Crystal & Space group & Case & Theory & Remark & Result \\
\hline
Ti2HfCN2 & P3m1 & V substituting for Ti (next to 3 C and 3 N), 25% V & DFT (PBEsol) & - & density of electronic states g(E) within roughly 0.4 eV on either side of the Fermi level 0.383 states/eV per atom \\
SnCdSe2 & P4/mmm & Al substituting for Cd, 1 in 8 & DFT (PBEsol) & - & density of electronic states g(E) within roughly 0.4 eV on either side of the Fermi level 0.193 states/eV per atom \\
titanium diarsenide & Pnnm, #58 & - & DFT-LDA & - & density of electronic states g(E) within roughly 0.4 eV on either side of the Fermi level 0.291 states/eV per atom \\
Si$_3$CGe$_2$ & I$\bar{4}$m2, #119 & neutral Si vacancy (next to 2 Ge and 2 Si), 30-atom cell & DFT (PBE) & - & density of electronic states g(E) within roughly 0.4 eV on either side of the Fermi level 0.052 states/eV per atom \\
diamond-cubic germanium & Fd$\bar{3}$m, #227 & neutral F interstitial defect, 32-atom cell & DFT (PBEsol) & - & density of electronic states g(E) within roughly 0.4 eV on either side of the Fermi level 0.112 states/eV per atom \\
infinite-layer SrFeO2 & P4/mmm & P substituting for O, 12.5% P & DFT-LDA & - & density of electronic states g(E) within roughly 0.4 eV on either side of the Fermi level 0.597 states/eV per atom; DOS spin polarization near E$_F$ -41.73 %; net μ$_{spin}$ per cell 12.71 μB; largest on-site spin moment 3.018 μB \\
elemental ruthenium & Fm$\bar{3}$m, #225 & - & DFT (PBE) & - & density of electronic states g(E) within roughly 0.4 eV on either side of the Fermi level 0.987 states/eV per atom \\
face-centered cubic palladium & - & - & DFT (PBE) & doubtful & density of electronic states g(E) within roughly 0.4 eV on either side of the Fermi level 1.672 states/eV per atom \\
Nb$_2$Hf$_2$C$_2$PN & I4/mmm, #139 & F-on-N substitution, 1 in 4 & DFT (PBEsol) & - & density of electronic states g(E) within roughly 0.4 eV on either side of the Fermi level 0.425 states/eV per atom \\
HgPt$_5$P & P4/mmm, #123 & Au-on-Pt substitution (12-fold site), 1 in 20 & DFT (PBEsol) & - & density of electronic states g(E) within roughly 0.4 eV on either side of the Fermi level 0.418 states/eV per atom \\
ordered WGe$_{0.5}$Si$_{1.5}$ & Amm2, #38 & neutral Si vacancy (next to 5 Si and 5 W), 36-atom cell & LAK & - & density of electronic states g(E) within roughly 0.4 eV on either side of the Fermi level 0.279 states/eV per atom \\
InPdZr$_2$Zn & Cmmm, #65 & - & SCAN & - & density of electronic states g(E) within roughly 0.4 eV on either side of the Fermi level 0.566 states/eV per atom \\
AlTa & P4/mmm, #123 & - & DFT (PBE) & - & density of electronic states g(E) within roughly 0.4 eV on either side of the Fermi level 0.444 states/eV per atom \\
alpha-PtTi & - & Co-on-Pt substitution, 1 in 16 & r2SCAN meta-GGA & - & density of electronic states g(E) within roughly 0.4 eV on either side of the Fermi level 0.918 states/eV per atom \\
NbSi$_3$C$_4$ & P3m1, #156 & - & optB88-vdW & - & density of electronic states g(E) within roughly 0.4 eV on either side of the Fermi level 0.254 states/eV per atom \\
calcium digermanide & P6$_3$mc, #186 & Zn-on-Ge substitution (site 2 of 2), 1 in 16 & DFT (PBEsol) & - & density of electronic states g(E) within roughly 0.4 eV on either side of the Fermi level 0.137 states/eV per atom \\
VNaKF$_6$ & F$\bar{4}$3m, #216 & Ta-on-vanadium substitution, 1 in 4 & MS2 & doubtful & density of electronic states g(E) within roughly 0.4 eV on either side of the Fermi level 0.213 states/eV per atom; DOS spin polarization near E$_F$ 99.92 % \\
Hf$_3$Ta$_3$Sb$_2$ & Pmm2, #25 & - & r2SCAN meta-GGA & - & density of electronic states g(E) within roughly 0.4 eV on either side of the Fermi level 0.944 states/eV per atom \\
PtRhW$_6$ & P4/mmm, #123 & Au-on-Pt substitution, 1 in 4 & DFT (PBE) & - & density of electronic states g(E) within roughly 0.4 eV on either side of the Fermi level 0.823 states/eV per atom \\
rock-salt SnP & Fm-3m & Al substituting for Sn, 1 in 16 & r²SCAN+D3(BJ)-ATM+SOC & - & density of electronic states g(E) within roughly 0.4 eV on either side of the Fermi level 0.302 states/eV per atom \\
Zr$_2$HfCN$_2$ & P$\bar{3}$m1, #164 & S-on-C substitution, 1 in 4 & RPBE & - & density of electronic states g(E) within roughly 0.4 eV on either side of the Fermi level 0.289 states/eV per atom \\
TaV2 & I41/amd & under -1.5% of biaxial strain in the (001) plane & r2SCAN meta-GGA & doubtful: the average over energy may be far from the value at the Fermi level itself, and can even change the other way & density of electronic states g(E) within roughly 0.4 eV on either side of the Fermi level 0.937 states/eV per atom \\
CrB-type zirconium monosilicide & - & neutral Si self-interstitial, 24-atom cell & DFT (PBEsol) & - & density of electronic states g(E) within roughly 0.4 eV on either side of the Fermi level 0.356 states/eV per atom \\
Ga2AsSb & P3m1 & - & AM05 & - & density of electronic states g(E) within roughly 0.4 eV on either side of the Fermi level 0.049 states/eV per atom \\
MoNbSe$_4$ & - & isolated sheet & rev-vdW-DF2 & - & density of electronic states g(E) within roughly 0.4 eV on either side of the Fermi level 0.604 states/eV per atom \\
Pt3CuAl4 & R3 & Ge substituting for Al (next to 1 Cu and 6 Pt), 1 in 16 & DFT (PBE) & - & density of electronic states g(E) within roughly 0.4 eV on either side of the Fermi level 0.242 states/eV per atom \\
Al$_5$Zn$_2$ & C2/m, #12 & In-on-Zn substitution, under +1.5% of biaxial strain in the (001) plane ({311} on the underlying cubic axes), 1 in 10 & DFT (PBE) & - & density of electronic states g(E) within roughly 0.4 eV on either side of the Fermi level 0.372 states/eV per atom \\
Ta2O2F3 & C2/c & Sb substituting for Ta, 1 in 8 & optB88-vdW & doubtful & density of electronic states g(E) within roughly 0.4 eV on either side of the Fermi level 0.248 states/eV per atom \\
1T-niobium(IV) sulfide & - & neutral S self-interstitial, under +1% of biaxial strain in the (0001) plane, 27-atom cell & DFT-LDA & - & density of electronic states g(E) within roughly 0.4 eV on either side of the Fermi level 0.379 states/eV per atom \\
211 MAX phase Nb$_2$CAl & - & neutral Al vacancy, 32-atom cell & r²SCAN+SOC & - & density of electronic states g(E) within roughly 0.4 eV on either side of the Fermi level 0.429 states/eV per atom \\
Zr$_3$CN$_2$ & P$\bar{3}$m1, #164 & Sc-on-Zr substitution (next to 6 N), 1 in 12 & DFT (PBEsol) & - & density of electronic states g(E) within roughly 0.4 eV on either side of the Fermi level 0.263 states/eV per atom \\
ordered SnS$_{1.25}$Te$_{0.5}$Se$_{0.25}$ & Cm, #8 & - & r²SCAN+SOC & - & density of electronic states g(E) within roughly 0.4 eV on either side of the Fermi level 0.112 states/eV per atom \\